Computed values

With CCSD(T)//ωB97X-D3(BJ), we obtain for gas-phase negative ion formation via e⁻ + InHI2 → InHI + I⁻ (remark: not checked against measurements) a thermochemical threshold energy at 0 K of -0.17 eV.
With ωB97M-V//ωB97X-D3(BJ), we obtain for the gas-phase dissociative electron attachment e⁻ + SiMe3(CH2tBu) → SiMe2(CH2tBu) + CH3⁻ (remark: not checked against measurements) a thermochemical threshold energy at 0 K of 3.92 eV.
Calculations on the gas-phase dissociative electron attachment e⁻ + Hf(OiPr)4 → Hf(OiPr)3 + OiPr⁻ with PBE0-D3(BJ)//ωB97X-D3(BJ) (remark: not checked against measurements) yield a thermochemical threshold energy at 0 K of 3.38 eV.
With B2GP-PLYP-D3(BJ)//ωB97X-D3(BJ), we obtain for the process WOF4(g) + e⁻ → WOF3(g) + F⁺(g) + 2e⁻ (remark: not checked against measurements) a thermochemical threshold energy at 0 K of 22.96 eV.